r2SCAN+rVV10 predicts that KLiGeCl4 (space group P21/m) has a hole eff. mass (a direction) of 0.89 m0, a m_h* (∥ b) of 4.2 m0 and an effective hole mass along the ab-plane normal of 6.6 m0.
r2SCAN+rVV10 gives CoSCl (space group C2/m) a formation energy from the elements of -0.7 eV atom⁻¹.